DFT results

Calculations on N-site O adjacent to B-site C (O(N)–C(B)) in zinc-blende BN (charge -1, spin 1/2, about Cs symmetry, nucleus: B with 4 N at 1.55 to 1.61 Å, 2.6 Å from the atom with the most spin, mean of 2 alike) with DFT-HSE06 (remark: in a test radical the isotropic part was over 25% off the all-electron value) yield an isotropic ¹¹B hyperfine coupling constant of 19.6 MHz and an A_dip(¹¹B) (A∥ = A_iso + 2A_dip) of 2.20 MHz. Calculations on O at a substitutional site adjacent to B at a substitutional site (O(C)–B(C)) in diamond (C) (charge -2, spin 1/2, about C1 symmetry, nucleus: B with 1 O at 1.44 Å and 3 C at 1.57 to 1.61 Å, part of the defect, 2.77 Å from the atom with the most spin) with DFT-HSE06 (remark: in a test radical the isotropic part was over 25% off the all-electron value) yield an isotropic ¹¹B hyperfine coupling constant of -2.25 MHz and an A_dip(¹¹B) (A∥ = A_iso + 2A_dip) of 1.19 MHz. With PBEsol on HSE06 geometries, we obtain for B on Mg's site next to a vacancy of O in MgO (space group Fm-3m) (charge +2, spin 1/2, about Cs symmetry, nucleus: B with 3 O at 1.40 Å and 3 Mg at 2.44 to 2.45 Å, part of the defect, 4.87 Å from the atom with the most spin) an isotropic ¹¹B hyperfine coupling constant of -0.67 MHz, an A_dip(¹¹B) (A∥ = A_iso + 2A_dip) of 0.73 MHz, a nuclear quadrupole coupling constant of ¹¹B of 3.17 MHz and a Voronoi spin population of the atom of 0.022 electrons. Calculations on Ga-site Fe adjacent to Ga-site B (Fe(Ga)–B(Ga)) in hexagonal GaN (charge -1, spin 2, about C1 symmetry, nucleus: B with 4 N at 1.59 to 1.70 Å, part of the defect, 3.13 Å from the atom with the most spin) with DFT-HSE06 (remark: in a test radical the isotropic part was over 25% off the all-electron value) yield an isotropic ¹¹B hyperfine coupling constant of 0.56 MHz and an A_dip(¹¹B) (A∥ = A_iso + 2A_dip) of 0.78 MHz. With PBEsol on HSE06 geometries, we obtain for Si-site Hf adjacent to Si-site B (Hf(Si)–B(Si)) in alpha-quartz SiO₂ (charge 0, spin 1/2, about C1 symmetry, nucleus: B with 4 O at 1.40 to 1.49 Å, part of the defect, 1.48 Å from the atom with the most spin) an isotropic ¹¹B hyperfine coupling constant of -15.5 MHz, an A_dip(¹¹B) (A∥ = A_iso + 2A_dip) of -2.63 MHz, a nuclear quadrupole coupling constant of ¹¹B of 0.97 MHz and a Voronoi spin population of the atom of -0.009 electrons. With DD-PBE0 on HSE06 geometries, we obtain for Al-site Zr adjacent to Al-site B (Zr(Al)–B(Al)) in wurtzite AlN (charge 0, spin 1/2, about C1 symmetry, nucleus: B with 4 N at 1.59 to 1.72 Å, part of the defect, 3.15 Å from the atom with the most spin) an isotropic ¹¹B hyperfine coupling constant of 32.6 MHz, an A_dip(¹¹B) (A∥ = A_iso + 2A_dip) of 1.92 MHz, a nuclear quadrupole coupling constant of ¹¹B of 0.55 MHz and a Voronoi spin population of the atom of 0.019 electrons.